Calculated properties

quartz (silicon(IV) oxide) (space group P3221), fluorine-sulfur pair (F_{O}–S_{O}), charge -1, atom: F with 1 Si at 1.68 Å, part of the defect | HSE06 ΔSCF on r²SCAN geometries (remark: such values missed their lab check, which had only other elements) | F 1s binding energy minus that of fluorine substituting for oxygen in charge state +1: -6.63 eV
bare RuAl(110), F atom (bonded to Ta; F-Ta 1.88 Å) of intact adsorbed TaF5, coverage 1.00 per nm² | RPBE ΔSCF on r²SCAN+rVV10 geometries (remark: not checked against measurements; a charge-transfer final state, so the main line may lie higher) | chemical shift ΔEb of the F 1s photoelectron line against TaF5 vapour (F on Ta, 1.84 Å from its non-hydrogen neighbour) once the substrate's work function before adsorption is added: -4.61 eV
hydroxylated m-ZrO2(-111) at a bridging OH coverage of 4.5 nm⁻², F atom (in C2F3O2; bonded to C; one of 3 alike) of the adsorbed product of the step OH* + CF3COOH → O2CCF3* + H2O, θ = 0.75 nm⁻² | r²SCAN ΔSCF on r²SCAN+rVV10 geometries (remark: not checked against measurements; the product may have lower forms) | ΔEB(F 1s) relative to C-bonded F in CF3COOH gas: -1.48 eV | initial-state contribution to the F 1s core-level shift relative to F bonded to C in gas-phase CF3COOH: -0.48 eV | core-hole screening part of the F 1s CLS relative to F bonded to C in an isolated CF3COOH molecule: -1.00 eV
Mo(110), with half a layer of O in threefold hollows (2×1), F atom (bonded to B, and to Mo of the surface) of intact adsorbed BF3, coverage 0.89 per nm² | r²SCAN ΔSCF on r²SCAN+rVV10 geometries (remark: not checked against measurements) | ΔBE(F 1s) vs. F bonded to B in BF3(g) (adsorbate-free surface work function Φ added): -4.24 eV | initial-state component of the F 1s binding energy shift with respect to F bound to B in gaseous BF3, vacuum-referenced by adding the adsorbate-free surface's work function: -0.52 eV | final-state relaxation contribution to the F 1s chemical shift from fluorine bonded to boron in the free BF3 molecule, vacuum-referenced by adding the adsorbate-free surface's work function: -3.72 eV
bare amorphous InGaZnO4, F atom (bonded to Xe, and to Ga of the surface) of intact adsorbed XeF2, coverage 0.86 per nm² | HSE06 ΔSCF on r²SCAN+rVV10 geometries (remark: not checked against measurements; one small patch, and a learned potential made the glass; at best metastable, as a reacted form is lower; less sure, as electrons probably drifted into a level that the hole pulls down) | ΔEB(F 1s) relative to Xe-bonded F in XeF2 gas: 0.11 eV
baddeleyite-type hafnium(IV) oxide, fluorine-vacancy pair (F_{O}–Va_{O}), charge +1, on the O site with 4 Hf at 2.14 to 2.25 Å and the O site with 3 Hf at 2.04 to 2.14 Å, atom: F with 3 Hf at 2.15 to 2.28 Å and 6 O at 2.48 to 2.77 Å, part of the defect | r²SCAN ΔSCF (remark: such values missed their lab check, which had only other elements) | F 1s binding energy minus that of fluorine substituting for oxygen in charge state +1: -0.09 eV | initial-state term of ΔEB(F 1s) (reference: F on the O site, defect charge +1): -0.03 eV | final-state relaxation contribution to the F 1s BE shift (reference: F on the O sublattice at charge +1): -0.06 eV
bare NiSi(010), in the setting Pnma, whose b is the shortest axis, F atom (bonded to Mo, and to Ni of the surface) of intact adsorbed MoF6, coverage 0.89 per nm² | PBEsol ΔSCF on r²SCAN+rVV10 geometries (remark: not checked against measurements; the thin slab distorts; the surface is metastable, as it has a lower form; partly dissociated, with a bond stretched by over 18%; at best metastable, as a reacted form is lower) | ΔBE(F 1s) vs. F bonded to Mo in MoF6(g) (adsorbate-free surface work function Φ added): -3.92 eV
bare (100) face of TiN, F atom (bonded to Ti of the surface; one of 2 alike) of reacted octafluorocyclobutane (split into C4F6 (on Ti) and 2 × F (on Ti)), θ = 0.86 nm⁻² | PBEsol ΔSCF on r²SCAN+rVV10 geometries (remark: not checked against measurements; other products may be lower) | ΔBE(F 1s) vs. F bonded to C in C4F8(g) (adsorbate-free surface work function Φ added): -7.85 eV
a-Al2O3 functionalized with OH at 7.2 groups/nm², F atom (bonded to Ta; one of 4 alike) of intact adsorbed TaF5, θ = 0.90 nm⁻² | HSE06 ΔSCF on r²SCAN+rVV10 geometries (remark: not checked against measurements; one small patch, and a learned potential made the glass; the surface is metastable, as it has a lower form; a bond of the surface opens) | F 1s binding energy shift vs. Ta-bonded F in gaseous TaF5 (F–Ta bond length 1.88 Å): -3.07 eV
ordered Hf0.5Zr0.5O2 (space group Pc), carbon-fluorine pair (C_{O}–F_{O}), polar orthorhombic phase, Hf and Zr in alternate (001) planes, charge -3, on the O site with 2 Hf at 2.12 to 2.24 Å and 2 Zr at 2.15 to 2.26 Å and the O site with 2 Hf at 2.04 to 2.13 Å and 1 Zr at 2.17 Å, atom: F with 2 Hf at 2.13 to 2.43 Å, 1 Zr at 2.14 Å and 6 O at 2.41 to 2.73 Å, part of the defect | HSE06 ΔSCF on r²SCAN geometries (remark: such values missed their lab check, which had only other elements) | F 1s binding energy minus that of fluorine substituting for oxygen in charge state +1: -0.79 eV
wurtzite GaN (space group P63mc), Si on Ga's site next to interstitial F, charge 0, atom: F with 1 Si at 1.79 Å, 2 Ga at 2.02 Å and 5 N at 2.21 to 2.34 Å, part of the defect | r²SCAN ΔSCF (remark: such values missed their lab check, which had only other elements) | F 1s binding energy minus that of fluorine substituting for nitrogen in charge state +2: -2.25 eV | initial-state term of ΔEB(F 1s) (reference: F on the N site, defect charge +2): -2.97 eV | final-state relaxation contribution to the F 1s BE shift (reference: F on the N sublattice at charge +2): 0.72 eV
bare (110) face of NiAl, F atom (bonded to 2 Al of the surface) of reacted ClF3 (split into Cl (on Al and Ni) and 3 × F (on Al)), θ = 1.08 nm⁻² | r²SCAN ΔSCF on r²SCAN+rVV10 geometries (remark: not checked against measurements; other products may be lower) | ΔEB(F 1s) vs. the mean for inequivalent Cl-bound F in ClF3(g) after adding the work function Φ of the adsorbate-free surface: -3.00 eV | initial-state part of the F 1s shift (relative to F bonded to Cl in gaseous ClF3, the mean over its unlike such atoms, after adding the adsorbate-free surface's work function): -0.87 eV | final-state (screening) part of the F 1s shift (relative to F bonded to Cl in gaseous ClF3, the mean over its unlike such atoms, after adding the adsorbate-free surface's work function): -2.13 eV
bare Cu(111) slab, F atom (bonded to C; one of 6 alike) of intact adsorbed hexafluoroacetylacetone (enol), θ = 1.14 nm⁻² | RPBE ΔSCF on r²SCAN+rVV10 geometries (remark: not checked against measurements) | core-level F 1s binding-energy shift (relative to F bonded to C in gaseous Hhfac, 1.34 Å from its heavy neighbour, after adding the adsorbate-free surface's work function): -2.51 eV
rutile tin(IV) oxide, fluorine-gallium pair (F_{O}–Ga_{Sn}), charge 0, atom: F with 2 Sn at 2.14 to 2.16 Å, 1 Ga at 2.29 Å and 1 O at 2.59 Å, part of the defect | HSE06 ΔSCF on r²SCAN geometries (remark: such values missed their lab check, which had only other elements) | F 1s binding energy minus that of fluorine substituting for oxygen in charge state +1: -0.83 eV
bare Co(0001), F atom (bonded to 3 Co of the surface; one of 2 alike) of reacted SF6 (split into F4S (on Co) and 2 × F (on Co)), coverage 1.19 per nm² | RPBE ΔSCF on r²SCAN+rVV10 geometries (remark: not checked against measurements; other products may be lower) | ΔBE(F 1s) vs. F bonded to S in SF6(g) (adsorbate-free surface work function Φ added): -6.04 eV
(2×2) phase of fcc-site O on Ir(111) at 1/4 ML coverage, F atom (bonded to W, and to Ir of the surface; one of 2 alike) of intact adsorbed WF6, θ = 0.98 nm⁻² | PBEsol ΔSCF on r²SCAN+rVV10 geometries (remark: not checked against measurements; partly dissociated, with a bond stretched by over 18%; a bond of the surface opens) | ΔBE(F 1s) vs. F bonded to W in WF6(g) (adsorbate-free surface work function Φ added): -4.36 eV
bare Ru(0001), F atom (bonded to C, and to Ru of the surface) of intact adsorbed CH3F, coverage 0.99 per nm² | RPBE ΔSCF on r²SCAN+rVV10 geometries (remark: not checked against measurements) | ΔBE(F 1s) vs. F bonded to C in CH3F(g) (adsorbate-free surface work function Φ added): -1.68 eV
4H-carborundum, chlorine-fluorine pair (Cl_{C}–F_{i}), 4H polytype, charge 0, on the C site with 4 Si at 1.88 to 1.90 Å, atom: F with 3 Si at 1.75 to 2.11 Å and 1 Cl at 2.19 Å, part of the defect | HSE06 ΔSCF on r²SCAN geometries (remark: such values missed their lab check, which had only other elements) | F 1s binding energy minus that of fluorine substituting for carbon in charge state +1: -2.21 eV
bare W(110), F atom (bonded to 2 W of the surface) of the adsorbed product of the step MoF6 → MoF5* + F*, coverage 0.88 per nm² | RPBE ΔSCF on r²SCAN+rVV10 geometries (remark: not checked against measurements; the product may have lower forms) | ΔBE(F 1s) vs. F bonded to Mo in MoF6(g) (adsorbate-free surface work function Φ added): -3.92 eV
bare CoSi2(111), ending in a Si-Co-Si trilayer, F atom (bonded to Si of the surface) of reacted CF2 (split into CF (on Co and Si) and F (on Si)), coverage 0.91 per nm² | PBEsol ΔSCF on r²SCAN+rVV10 geometries (remark: not checked against measurements; other products may be lower) | ΔBE(F 1s) vs. F bonded to C in CF2(g) (adsorbate-free surface work function Φ added): -5.18 eV
bare TiSi2 (001) substrate (C54 phase), F atom (bonded to W; F-W 1.95 Å; one of 2 alike) of intact adsorbed WF6, θ = 0.64 nm⁻² | RPBE ΔSCF on r²SCAN+rVV10 geometries (remark: not checked against measurements; the thin slab distorts; the surface is metastable, as it has a lower form; at best metastable, as a reacted form is lower) | ΔBE(F 1s) vs. F bonded to W in WF6(g) (adsorbate-free surface work function Φ added): -6.02 eV
diamond cubic elemental silicon, nitrogen-fluorine pair (N_{Si}–F_{i}), charge 0, atom: F with 1 Si at 1.62 Å, part of the defect | r²SCAN ΔSCF (remark: such values missed their lab check, which had only other elements; one k-point can split like atoms by about 0.3 eV) | F 1s binding energy minus that of interstitial fluorine in charge state +1: -2.42 eV | initial-state F 1s binding-energy shift with respect to the F interstitial with charge +1: -2.53 eV | core-hole screening contribution to the F 1s binding-energy shift with respect to the fluorine interstitial with charge +1: 0.11 eV
bare Rh(111) slab, F atom (bonded to C; one of 3 alike) of intact adsorbed CF3COOH, θ = 1.01 nm⁻² | RPBE ΔSCF on r²SCAN+rVV10 geometries (remark: not checked against measurements) | ΔBE(F 1s) vs. F bonded to C in CF3COOH(g) (adsorbate-free surface work function Φ added): -2.42 eV